Task: estimate the r2SCAN+rVV10 with PBEsol's Born charges and ε∞ result for rock-salt MgO:Nb,Li with 2 Nb_Mg and 6 Li_Mg in 16 formula units (lowest arrangement found, stress-free, space group Fmmm, pseudocubic axes a ≤ b ≤ c, single domain at 0 K and fixed strain) (remark: this method missed its lab check; r2SCAN+rVV10 misses the rise in permittivity seen in real (Be,Mg)O films).
Answer: lowest principal static permittivity 13.3, middle principal static permittivity 14.6 and highest principal static permittivity 15.8

Q: What does DFT (LDA) give for perovskite BaTiO3 with 1 W for Ti and 1 Ba vacancy in 8 formula units (lowest arrangement found, stress-free, space group R3m, pseudocubic axes a ≤ b ≤ c, single domain at 0 K and fixed strain) (remark: the same calculation in r2SCAN+rVV10 missed its lab check; the cell is polar, so this may be a frozen ferroelectric's response)?
A: The lowest principal static permittivity is 67.2, the middle principal static permittivity is 103 and the highest principal static permittivity is 103.

Q: What does r2SCAN+rVV10 with PBEsol's Born charges and ε∞ give for a perovskite CaTiO3 supercell of 8 formula units with 2 Ca replaced by Bi and another 1 Ca removed (most favorable arrangement found, cell and ions relaxed, space group Pm, pseudo-cubic axes with a ≤ b ≤ c, monodomain fixed-strain response at 0 K) (remark: this method missed its lab check; the perovskite cell's tilts and polarity may come from its cation order; the cell is polar, so this may be a frozen ferroelectric's response; r2SCAN+rVV10 overestimates undoped CaTiO3's permittivity)?
A: The lowest principal static permittivity is 112, the middle principal static permittivity is 202 and the highest principal static permittivity is 202.

Task: estimate the DFT (PBEsol) result for the 8-formula-unit SrZrO3 perovskite supercell with 1 Ce substituted for Zr (unstressed P-1 cell, pseudocubic setting a ≤ b ≤ c, monodomain, constant strain, 0 K) (remark: the same calculation in r2SCAN+rVV10 missed its lab check).
Answer: lowest principal static permittivity 34.2, middle principal static permittivity 35.2 and highest principal static permittivity 44.2

Q: What does DFT (PBEsol) give for a BaTiO3/CaTiO3 superlattice (perovskite structure, (111) orientation) (1 and 1 cation planes in turn, stress-free, space group R3, pseudocubic axes a ≤ b ≤ c, single domain at 0 K and fixed strain) (remark: the same calculation in r2SCAN+rVV10 missed its lab check; the cell is polar, so this may be a frozen ferroelectric's response)?
A: The lowest principal static permittivity is 35.4, the middle principal static permittivity is 62.8 and the highest principal static permittivity is 62.8.

Task: estimate the DFT (LDA) result for perovskite CaTiO3 with 1 Zn for Ti and 2 Nb for Ti in 8 formula units (lowest arrangement found, stress-free, space group P1, pseudocubic axes a ≤ b ≤ c, single domain at 0 K and fixed strain) (remark: the same calculation in r2SCAN+rVV10 missed its lab check; the cell is polar, so this may be a frozen ferroelectric's response; r2SCAN+rVV10 overestimates undoped CaTiO3's permittivity).
Answer: lowest principal static permittivity 75.7, middle principal static permittivity 138 and highest principal static permittivity 197

Task: estimate the r2SCAN+rVV10 with PBEsol's Born charges and ε∞ result for perovskite-type LaLuO3 (+2% biaxial strain in the (110) film plane, Pnma symmetry, pseudocubic axes a ≤ b, one domain, cell shape and volume fixed, 0 K) (remark: not checked against measurements).
Answer: lowest principal static permittivity 25.9, middle principal static permittivity 28.9 and highest principal static permittivity 34.4

Task: estimate the r2SCAN+rVV10 with PBEsol's Born charges and ε∞ result for 8-formula-unit perovskite BaTiO3 supercell with 2 K for Ba and 2 Nb for Ti (single SQS realization, stress-free, space group Cm, pseudocubic a ≤ b ≤ c, single-domain, 0 K, fixed-strain (clamped) response) (remark: this method missed its lab check; the cell is polar, so this may be a frozen ferroelectric's response).
Answer: lowest principal static permittivity 36.5, middle principal static permittivity 123 and highest principal static permittivity 165